mercury zinc sulfide (Hg₂Zn₃S₅) (Imm2), (100) facet, 7.8 Å thick film by HSE06 => ionization energy 6.53 eV
In4Al2NP5 (Pm), Sn substituting for P (site 4 of 5), 1 in 10 by SCAN+rVV10 (remark: doubtful: the moment doesn't fit the electron count, so bands are partly filled on this k-mesh) => net spin moment of the cell 0.555 μB, largest spin moment on one atom 0.129 μB
Ta8Sn (I4/mmm), (110) surface, 20.8 Å film by HSE06 => density of states within about 0.2 eV of the Fermi level 0.764 states/eV per atom
BaTiO3 (C2/m), neutral O vacancy (site 2 of 3), 30-atom cell, from the pure elements by r2SCAN => formation energy 6.01 eV
211 MAX phase vanadium aluminum carbide, Ag_Al defect, 1 of 8 replaced by OFR2 => density of states within about 0.4 eV of the Fermi level 0.594 states/eV per atom
Bi₃SbTe₂ (C2/c) by PBEsol => bulk modulus 52 GPa
GaInB₃Sb₅ (Cm) by PET-MAD-S 1.6 (machine-learned potential) => formation energy 0.23 eV per atom
Zr5TaGe4 (P4/m), neutral Zr vacancy (4-fold site), 30-atom cell by vdW-DF-C09 => density of states within about 0.4 eV of the Fermi level 0.581 states/eV per atom